crystal & symmetry & case & theory & remark & result \\
\hline
proton bound to O at the 180° domain wall on (11-20) in R3c LiNbO3 & - & the Y wall, charge +1, defect at (0.625, 0.875, 0.25) of the non-polar parent's rhombohedral cell, one defect per 82 Å² of wall & r2SCAN+rVV10 & not checked against measurements; uncorrected for its images' field, which can attract the wall & binding energy to the wall (positive if they attract) 0.114 eV; size of its energy difference between the two domains 0.016 eV \\
layered hexagonal (held flat) Zn0.67Mg0.33O with Y on 4.17% of the cation sites and compensating vacancies on 2.08% of the cation sites & - & stress-free, one quasi-random Zn29Mg16Y2O48 cell & r2SCAN+rVV10 & not checked against measurements & lattice constant a 3.463 Å; lattice constant c 4.357 Å \\
cobalt aluminide & Pm3̄m, #221 & - & GGA-PBEsol & not checked against measurements & bulk ballistic conductance per area at 300 K (along [001]) 0.486 ×10¹⁵ S/m² \\
the gas-phase dissociation Mg(OH)(OiPr)⁻ → Mg(OiPr) + OH⁻ & - & - & ωB97M-V//ωB97X-D3(BJ) & not checked against measurements & dissociation energy at 0 K 3.22 eV \\
solute Cl atom at the [11̄0] symmetric tilt CSL boundary Σ27(115) in fcc Cu & - & one solute atom per 1.00 nm² & r²SCAN & only its sign was checked against measurements & Rice-Wang change in the work of separation per solute atom (negative if embrittling) (solute left where the cleavage finds it) -2.87 eV; change in the work of separation per area (solute left where the cleavage finds it) -0.46 J/m² \\
amorphous InZnO_x (In/Zn = 1/5) & - & Zn atom (bonded to 4 O at 1.92 to 2.06 Å) (the higher in coupling of 2 such), defect-free, quenched sample 1 & r2SCAN with semicore states & such values missed their lab check; a learned potential made the glass & quadrupole coupling C_Q of ⁶⁷Zn 27.3 MHz \\
a-InGaZnO₄ & - & O atom (bonded to 1 In, 1 Ga and 2 Zn; 2.97 Å from the defect) at interstitial H (charge -1; as H on metal; nearest metals Ga at 1.7 Å, Zn at 1.7 Å, Ga at 3.0 Å, In at 3.3 Å and Ga at 3.4 Å) & LAK on r2SCAN geometries & such values missed their lab check; a learned potential made the glass; the structure isn't a minimum in HSE06; usually not the lowest form at this charge & quadrupole coupling C_Q of ¹⁷O -2.82 MHz \\
Mo(110) surface with a 1/2 ML (2×1) oxygen overlayer in threefold sites & - & C atom (bonded to 3 H and C) of intact adsorbed BuOH, coverage 0.89 per nm² & r2SCAN ΔSCF on r2SCAN+rVV10 geometries & its lab check passed, but had no case like this; the hole is probably overscreened in this small cell & core-level C 1s binding energy (from the Fermi level, calibrated to one measured line) 285.04 eV \\
titanium mononitride & - & Si at the N position (SiN) & GGA-PBEsol & not checked against measurements & relaxation volume 11.9 Å³; slope of the formation energy with tensile biaxial strain in the (001) plane -358 meV/%; slope of the formation energy with tensile strain under uniaxial stress along [100] -149 meV/% \\
Al6 cluster on Ta(110) & - & unreacted with the surface & GGA-PBEsol & the same calculation in r2SCAN+rVV10 missed its lab check & energy of the heaped or upright form less the flat-lying form 0.37 eV \\
lone Co adatom on the Sn-alloyed Ru(0001) surface, with Sn in 25% of top-layer sites & - & - & RPBE & not checked against measurements; the added element's arrangement is assumed & hopping diffusion barrier in the easiest direction 0.740 eV \\
cubic strontium titanium oxide & Pm3̄m, #221 & Ta at the Sr position (TaSr) & HSE & a further charge may be stable & highest stable charge 3 e; lowest stable charge 0.00 e \\
gas-phase dissociative electron attachment e⁻ + SnCpCl3 → SnCpCl2 + Cl⁻ & - & - & ωB97M-V//ωB97X-D3(BJ) & not checked against measurements & thermochemical threshold energy at 0 K 0.06 eV \\
the reaction Ti(CH3CH(CH3)O)4(g) + 2 SiH3CH3(g) → TiSi2(s) + 4 CH3C(CH3)O(g) + 2/3 CH3CCH(g) + 20/3 H2(g) & - & - & rev-vdW-DF2 & this method missed its lab check, putting depositions too far uphill & electronic reaction energy 7.88 eV; reaction free energy with each gas at 1 bar (200 °C) 1.32 eV; reaction free energy with each gas at 1 bar (300 °C) 0.19 eV; reaction free energy with each gas at 1 bar (400 °C) -0.95 eV \\
free-standing 2H-WS₂ monolayer with Sc at the W site & - & - & r2SCAN+rVV10 & such values missed their lab check & transition level above valence band (-1/-2) 1.97 eV; transition level below conduction band (-1/-2) 0.00 eV; transition level relative to the vacuum level (-1/-2) -3.98 eV \\
monoclinic zirconium oxide & P2₁/c, #14 & F interstitial (Fᵢ), net spin 2 μB at charge +1 and 1 μB at charge 0, in a metastable form at charge 0 & r²SCAN & the same atoms are lower as another defect; the host also self-traps holes; such energies were too low in their lab check & vertical photoionization energy (hole release from charge +1) 1.22 eV \\
scission of CH₃CH* into CH₃C* and H* on the (100) face of the δ phase of Ni₂Si terminated by Ni (axes b < a < c) & - & - & RPBE//rev-vdW-DF2 & - & activation barrier from the adsorbed reactant 0.78 eV \\
charge-compensated Ni-doped tetragonal HfO₂ (P42/nmc) with Ni on 6.25% of cation sites and vacancies on 3.12% of O sites & - & stress-free, one quasi-random Hf30Ni2O62 cell & r²SCAN & the same calculation in r2SCAN+rVV10 missed its lab check; the tetragonal cell is distorted, and is tetragonal only on average & energy relative to the polar Pca21 phase 14.9 meV per formula unit \\
BaZnPb & P6₃/mmc, #194 & r2SCAN structure & LAK + Boltzmann transport with a constant mean free path & the same calculation in r2SCAN missed its lab check; a component's sign depends on the scattering that is assumed; so anisotropic that a polycrystal's value can lie far from the mean & ordinary weak-field Hall coefficient at 295 K (negative if electron-like) (field along a) -57.1 ×10⁻¹⁰ m³/C; ordinary weak-field Hall coefficient at 295 K (negative if electron-like) (field along c) -38.3 ×10⁻¹⁰ m³/C; ordinary weak-field Hall coefficient at 295 K (negative if electron-like) (averaged over directions) -50.9 ×10⁻¹⁰ m³/C \\
aqueous [CdF₄(H₂O)₂]²⁻ ion & - & octahedral, singlet & ωB97M-V/SMD//B3LYP-D4 with 12 explicit outer waters & - & total intrinsic atomic orbital charge on the outer waters -0.56 e \\
the aqueous oxidation of the Ge-Ge bond of GeF3-GeH3 (a cluster model of germanium) by H2O2 & - & 3 further explicit waters, etchant at 1 mol/L, multistep oxidation & ωB97M-V/SMD//B3LYP-D4 & this method missed its lab check; B3LYP-D4 and ωB97M-V disagree, so the saddle may be misplaced; ωB97M-V's barriers for Ge and SiGe are far above those from measured etch rates & gas-phase electronic part of the Gibbs energy barrier at 25 °C 45.3 kJ/mol; continuum solvation part of the Gibbs energy barrier at 25 °C 1.9 kJ/mol; zero-point part of the Gibbs energy barrier at 25 °C -7.6 kJ/mol; thermal enthalpy part of the Gibbs energy barrier at 25 °C 2.3 kJ/mol; entropic (-TΔS) part of the Gibbs energy barrier at 25 °C 46.2 kJ/mol \\
gaseous Mn(MeCp)(CO)2 & - & name: dicarbonyl(methylcyclopentadienyl)manganese & ωB97M-V//ωB97X-D3(BJ) & a ground state's spin is unsure & change in the cation's energy on relaxing from the neutral's geometry -0.31 eV \\
TiO₂(101) (anatase, clean surface) & - & ordered monolayer of the carboxylic acid C7H6O2 (R-COOH → RCOO* + H*, R = phenyl, H* on a surface anion), 5.17 molecules per nm², 2 per cell & r2SCAN+rVV10 on rev-vdW-DF2 geometries & not checked against measurements; protons moved, so the layer isn't quite the equation's product & reaction energy per molecule (from the uncoated surface and the gas, negative if favourable) -1.52 eV \\
indium(III) phosphide & - & Pt at the In position (PtIn), charge -1, no free-carrier scattering, 1e20 defects/cm³ & HSE06 (partly with r2SCAN force constants) + T-matrix and Boltzmann transport & the same calculation in r2SCAN missed its lab check on dopants that give free carriers; rough, as its electronic state depends on the k-points; the force constants are rough & mean phonon-defect scattering rate from the mass change alone (0.5 THz) 0.024 ns⁻¹; mean phonon-defect scattering rate from the mass change alone (1 THz) 0.71 ns⁻¹; mean phonon-defect scattering rate from the mass change alone (1.5 THz) 16 ns⁻¹; mean phonon-defect scattering rate from the mass change alone (2 THz) 28 ns⁻¹; mean phonon-defect scattering rate from the mass change alone (3 THz) 14 ns⁻¹ \\